First-principles data

OFR2 gives tetragonal GeSbZr [P4/nmm] (ε_[001] = +1%, uniaxial) an electronic DOS in a window of about ±0.2 eV centered on the Fermi energy of 0.333 states/eV per atom, a strain energy per atom of 1.038 meV per atom and a uniaxial stress σ (positive in tension) of 1.851 GPa.
r2SCAN+rVV10 gives trigonal BiO6PbPt [P312] ((0001) biaxial strain, ε = -1.2%) an electronic DOS in a window of about ±0.2 eV centered on the Fermi energy of 0.303 states/eV per atom.
LDA gives MgTe2 [I4/mcm] an electronic DOS in a window of about ±0.2 eV centered on the Fermi energy of 0.208 states/eV per atom.
LDA gives BaIrO2 [Cmcm] an electronic DOS in a window of about ±0.2 eV centered on the Fermi energy of 0.410 states/eV per atom.
HSE gives orthorhombic CdMg2Pd3Zn2 [Immm] an electronic DOS in a window of about ±0.2 eV centered on the Fermi energy of 0.198 states/eV per atom.
BEEF-vdW predicts that tetragonal Cu8Ir [I4/mmm] (ε_[110] = +1.5%, uniaxial) has an electronic DOS in a window of about ±0.2 eV centered on the Fermi energy of 0.456 states/eV per atom, a strain energy per atom of 0.637 meV per atom and a uniaxial stress σ (positive in tension) of 0.987 GPa.
r²SCAN gives rhombohedral Ba2Pt3 [R-3m] an electronic DOS in a window of about ±0.2 eV centered on the Fermi energy of 0.413 states/eV per atom.
r2SCAN+SOC predicts that rhombohedral N2Zr3 [R-3m] (uniaxially strained by +2.4% along [1-100], zero transverse strain) has an electronic DOS in a window of about ±0.2 eV centered on the Fermi energy of 0.427 states/eV per atom.
optPBE-vdW predicts that hexagonal Cu2Ta [P6_3/mmc] has an electronic DOS in a window of about ±0.2 eV centered on the Fermi energy of 0.767 states/eV per atom.
optB88-vdW gives Y4CS2 [Cmmm] an electronic DOS in a window of about ±0.2 eV centered on the Fermi energy of 0.543 states/eV per atom.
WC gives monoclinic BPd2 [C2/m] (at the lattice parameters of Ni2B) an electronic DOS in a window of about ±0.2 eV centered on the Fermi energy of 0.229 states/eV per atom.
HSE predicts that orthorhombic Pd2V [Immm] has an electronic DOS in a window of about ±0.2 eV centered on the Fermi energy of 0.625 states/eV per atom and an average vF of 5.413 10⁵ m/s.
WC gives cubic AgYZn4 [F-43m] (at the lattice parameters of YPd4Ag) an electronic DOS in a window of about ±0.2 eV centered on the Fermi energy of 0.521 states/eV per atom.
HSE predicts that tetragonal ScSe2Zn [P4/mmm] (at the lattice parameters of MgScSe2) has an electronic DOS in a window of about ±0.2 eV centered on the Fermi energy of 0.339 states/eV per atom and an average vF of 7.660 10⁵ m/s.
GGA-PBEsol gives AlB2-type yttrium diboride an electronic DOS in a window of about ±0.2 eV centered on the Fermi energy of 0.329 states/eV per atom and an average vF of 6.012 10⁵ m/s.
HSE gives BaAg2GaS4 [I-42m] an electronic DOS in a window of about ±0.2 eV centered on the Fermi energy of 0.339 states/eV per atom.